{"compound": "Cd3Ga2HfO8", "space_group": "Cm", "system": "neutral O vacancy (site 4 of 8), 28-atom cell", "method": "GW (G0W0 from r2SCAN)", "computed largest eigenvalue gap in the neighborhood of the Fermi level [eV]": 2.770, "computed HOMO-LUMO gap [eV]": 2.770}